DFT results

At the GGA-PBEsol level, Cs2HgS2 in C2/m shows a density of 4.621 g/cm³, a mean distance to the nearest neighbour of 2.809 Å, a lattice constant a of 15.39 Å, a lattice constant b of 5.493 Å, a lattice constant c of 4.511 Å and a β of the conventional cell of 90.43 °. At the r²SCAN level, CaCdZnSi<sub>2</sub> in I-4m2 shows a density of 4.601 g/cm³, a mean distance to the nearest neighbour of 2.635 Å, a lattice constant a of 4.337 Å, a lattice constant c of 10.52 Å and a mean distance from the Cd site to its 4 nearest neighbours of 2.617 Å. According to GGA-PBEsol, CuCdZn<sub>5</sub>O<sub>7</sub> in R3m has a density of 5.936 g/cm³, a mean distance to the nearest neighbour of 1.983 Å, a lattice constant a of 3.245 Å, a lattice constant c of 56.59 Å and a mean distance from the Cu site to its 4 nearest neighbours of 1.956 Å. According to r²SCAN, LaNi<sub>2</sub>In in R-3m has a density of 7.651 g/cm³, a mean distance to the nearest neighbour of 2.642 Å, a lattice constant a of 4.454 Å, a lattice constant c of 14.06 Å and a shortest distance from Ni to another atom of 2.604 Å. According to r²SCAN, NaHg in R-3m has a density of 7.042 g/cm³, a mean distance to the nearest neighbour of 3.177 Å, a lattice constant a of 3.536 Å, a lattice constant c of 14.61 Å and a shortest distance from Hg to another atom of 3.177 Å. According to r²SCAN, BaScIn<sub>2</sub>O<sub>6</sub> in R-3 has a density of 5.448 g/cm³, a mean distance to the nearest neighbour of 2.171 Å, a lattice constant a of 5.915 Å, a lattice constant c of 15.33 Å and a mean distance from the In site to its 3 nearest neighbours of 2.116 Å. According to GGA-PBEsol, Fe<sub>4</sub>Co<sub>3</sub>Mn in Pmmm (remark: doubtful) has a density of 9.167 g/cm³, a mean distance to the nearest neighbour of 2.430 Å, a lattice constant a of 3.445 Å, a lattice constant b of 3.454 Å, a lattice constant c of 6.927 Å and a mean distance from the Co site to its 12 nearest neighbours of 2.446 Å. At the r²SCAN level, Hf3ZrFe8 in R3m shows a density of 10.19 g/cm³, a mean distance to the nearest neighbour of 2.629 Å, a lattice constant a of 4.983 Å, a lattice constant c of 24.41 Å and a mean distance from the Zr site to its 16 nearest neighbours of 2.958 Å. At the r2SCAN+D3(BJ) level, Ti5S6Te4 in P3m1 shows a density of 4.662 g/cm³, a mean distance to the nearest neighbour of 2.506 Å, a lattice constant a of 3.541 Å, a lattice constant c of 30.91 Å and a mean distance from the Ti site to its first shell of neighbours of 2.411 Å. According to r²SCAN, Mo<sub>2</sub>RhPt in Cmmm has a density of 13.68 g/cm³, a mean distance to the nearest neighbour of 2.716 Å, a lattice constant a of 5.432 Å, a lattice constant b of 8.061 Å, a lattice constant c of 2.716 Å and a mean distance from the Mo site to its 12 nearest neighbours of 2.761 Å. According to GGA-PBEsol, NaNbO<sub>3</sub> in Pm-3m has a density of 4.435 g/cm³, a mean distance to the nearest neighbour of 2.136 Å, a lattice constant a of 3.944 Å and a mean distance from the Nb site to its 6 nearest neighbours of 1.972 Å. Experimentally, it has a = 3.93 Å (phase I, cubic, approximate, high-temperature phase). Experimentally, NaNbO3 (natroniobite) has a density of 4.4 g/cm³ (natural mineral). At the GGA-PBEsol level, Sr4Tl2Ge2BiAs in Pm shows a density of 6.233 g/cm³, a mean distance to the nearest neighbour of 2.972 Å, a lattice constant a of 6.998 Å, a lattice constant b of 4.686 Å, a lattice constant c of 9.663 Å and a β of the conventional cell of 92.52 °. At the r²SCAN level, cubic perovskite SrFeO3 in Pm-3m (-1% biaxial strain in the (001) plane) shows a density of 5.710 g/cm³, a mean distance to the nearest neighbour of 2.062 Å, a shortest distance from Sr to its first shell of neighbours of 2.684 Å, a longest distance from Sr to its first shell of neighbours of 2.708 Å and a strain normal to the (001) plane of 0.797 %. When unstrained SrFeO3 (perovskite, Pm-3m) is measured, the density is 5.488 g/cm³ (from unit-cell volume). According to r²SCAN, ordered Ge<sub>0.5</sub>Sn<sub>0.5</sub>O<sub>2</sub> in C2 (under an applied pressure of 5 GPa) has a density of 5.114 g/cm³, a mean distance to the nearest neighbour of 1.792 Å, a shortest distance from O to its first shell of neighbours of 1.708 Å, a longest distance from O to its first shell of neighbours of 2.073 Å and a change in volume of -27.12 %. According to r²SCAN, CePt<sub>4</sub>In in F-43m (ε<sub>biax</sub> = +1% in the (001) plane) has a density of 15.40 g/cm³, a mean distance to the nearest neighbour of 2.831 Å, a shortest distance from Ce to its first shell of neighbours of 3.139 Å, a longest distance from Ce to its first shell of neighbours of 3.310 Å and a strain normal to the (001) plane of -1.144 %. According to HSE, AgCd2AlSe4 in P1 (P1 order with 54% unlike pairs) has a density of 5.186 g/cm³, a mean distance to the nearest neighbour of 2.489 Å, a lattice constant a of 8.141 Å, a lattice constant b of 8.166 Å and a lattice constant c of 8.497 Å. At the GGA-PBEsol level, Fe<sub>2</sub>ZrGe<sub>2</sub> in I4/mmm shows a density of 7.958 g/cm³ and a mean distance to the nearest neighbour of 2.433 Å. At the r²SCAN level, PtPdSb4 in R-3m shows a density of 9.137 g/cm³ and a mean distance to the nearest neighbour of 2.853 Å. According to r²SCAN, NbPt<sub>5</sub>Pd<sub>2</sub> in I4/mmm has a density of 17.21 g/cm³, a mean distance to the nearest neighbour of 2.762 Å, a lattice constant a of 3.973 Å, a lattice constant c of 15.66 Å and a mean distance from the Pd site to its 12 nearest neighbours of 2.821 Å. At the r²SCAN level, Mg<sub>2</sub>Sn<sub>3</sub>O<sub>8</sub> in C2/m shows a density of 5.473 g/cm³, a mean distance to the nearest neighbour of 2.035 Å, a lattice constant a of 10.02 Å, a lattice constant b of 6.127 Å, a lattice constant c of 5.353 Å and a β of the conventional cell of 100.3 °. According to r²SCAN, Lu<sub>2</sub>GeSe in R-3m has a density of 8.930 g/cm³, a mean distance to the nearest neighbour of 2.825 Å, a lattice constant a of 4.030 Å, a lattice constant c of 19.89 Å and a mean distance from the Ge site to its 6 nearest neighbours of 2.792 Å. At the r²SCAN level, Ag<sub>2</sub>AlO<sub>4</sub> in I4<sub>1</sub>/a shows a density of 6.524 g/cm³, a mean distance to the nearest neighbour of 1.919 Å, a lattice constant a of 5.447 Å, a lattice constant c of 10.52 Å and a mean distance from the Al site to its 8 nearest neighbours of 2.262 Å. According to r²SCAN, Au<sub>2</sub>SnBi in Pmma has a density of 12.22 g/cm³ and a mean distance to the nearest neighbour of 2.872 Å. According to r²SCAN, Mg2Cd3SeTe4 in I4mm has a density of 6.106 g/cm³, a mean distance to the nearest neighbour of 2.893 Å, a lattice constant a of 4.214 Å, a lattice constant c of 29.87 Å and a mean distance from the Mg site to its 6 nearest neighbours of 2.983 Å.